| Compound | Symmetry | System | Theory | Work function φ [eV] |
|---|---|---|---|---|
| Lu3Ni8Al | P63/mmc | (10-12) surface, no spin | r2SCAN meta-GGA | 3.71 |
| CsCl-type ScIr | - | (110) slab | DFT (PBEsol) | 4.21 |
| TbSnGe | Cmcm | (010) slab | r2SCAN+rVV10 | 4.32 |
| Y4AlN3 | P63/mmc | (10-12) slab | r2SCAN+rVV10 | 2.87 |
| NdAuGa3 | I4mm | (110) slab | r2SCAN meta-GGA | 3.84 |
| CsCl-type RhIn | - | (210) slab | r2SCAN meta-GGA | 4.37 |
| Fe6Ga2B | Fm-3m | (110) surface | r2SCAN meta-GGA | 4.39 |
| FeSi-type RuSi | - | (100) slab | r2SCAN meta-GGA | 4.61 |